First-principles data

According to r²SCAN, Hg3Cu (Pm-3m) has a lattice constant a of 4.307 Å, a density of 13.83 g/cm³, a mean distance to the nearest neighbour of 3.046 Å and a mean distance from Hg to its 12 nearest neighbours of 3.046 Å. At the PET-OMAD-S (machine-learned potential) level, CdGa4Bi4Se (R3m) shows a formation energy of -0.06 eV/atom. At the PBEsol level, AsBe2Bi2Ge2P (#1) shows a volume of 22.5 Å³/atom. According to r²SCAN, Ga4HfSb4Zr3 (#107) has a volume of 21.7 Å³/atom.